Simulation summary

compound  symmetry  functional  result
SnGeSi2O8  P-1  DFT-PBE  hole mass (harmonic mean over directions) 1.485 m_e; energy of mixing from GeSiO4 and SnSiO4 in the P21/c structure 18.19 meV/atom
W3MoS8  Pmm2  r²SCAN+D3(BJ)  lattice constant a 3.169 Å; lattice constant b 12.37 Å; lattice constant c 5.490 Å